Calculated properties

* VNb3O8 [Pmmm, orthorhombic], -1.6% [100] uniaxial strain: DFT (PBEsol) N(E) within ~0.4 eV of E_F 0.478 states/eV per atom, spin polarization around the Fermi energy 38.60 %, maximum atom-resolved spin moment 1.559 Bohr magnetons
* Sn2PdAu4Ag [Pm, monoclinic], Pm ordered phase, 56% dissimilar pairs: DFT (r2SCAN) N(E) within ~0.4 eV of E_F 0.320 states/eV per atom, ΔE vs. Pmm2 order 2.646 meV per atom
* TiHf5C2N4 [C2/m, monoclinic], (001) plane strained biaxially by +0.5%: DFT (PBEsol) N(E) within ~0.4 eV of E_F 0.279 states/eV per atom, strain energy per atom 1.084 meV per atom, average in-plane stress (σ_xx + σ_yy)/2 (tensile > 0) 3.138 GPa
* Cu5Pt7 [P3m1]: BLYP N(E) within ~0.4 eV of E_F 0.774 states/eV per atom
* Fe2Ga2O5 [P-3m1], no spin: hybrid DFT (HSE06) N(E) within ~0.4 eV of E_F 0.574 states/eV per atom
* SnSeTe [P1, triclinic]: r2SCAN+D3(BJ) N(E) within ~0.4 eV of E_F 0.428 states/eV per atom
* PbSi5 [Fmm2, orthorhombic], -3% uniaxial deformation along [100], cell otherwise fixed: DFT (PBEsol) N(E) within ~0.4 eV of E_F 0.171 states/eV per atom, strain energy per atom 8.706 meV per atom, uniaxial stress σ (positive in tension) -3.790 GPa
* Sn3Nb2S6Se4 [P3m1, trigonal]: rev-vdW-DF2 N(E) within ~0.4 eV of E_F 0.310 states/eV per atom